DFT results

When an extra Ga atom in amorphous In2O3 (charge +3, mean over cells) is calculated with DFT-r2SCAN (remark: not checked against measurements; a learned potential made the glass), the migration barrier over 10 Å from the lowest-energy site is 2.52 eV.

We ran r2SCAN+rVV10 on r2SCAN geometries on an extra Mo atom in amorphous Zr2Al2O7 (charge +3, mean over cells) (remark: not checked against measurements; a learned potential made the glass; a lower path may be missing; a saddle is unconfirmed) and found that its migration barrier over 10 Å from the lowest-energy site is 5.88 eV.

When an Al atom dissolved interstitially in amorphous Si4O5N2 (charge state 0, averaged over cells) is calculated with DFT-r2SCAN (remark: not checked against measurements; a learned potential made the glass; charge or spin leaves the guest in some cells; a lower path may be missing), the migration barrier over 10 Å from the lowest-energy site is 3.68 eV.

We ran DFT-r2SCAN on an Ca atom dissolved interstitially in amorphous Al2O3 (charge state +2, averaged over cells) (remark: not checked against measurements; a learned potential made the glass; may be too low, as a lower state was found) and found that its migration barrier over 10 Å from the lowest-energy site is 4.04 eV.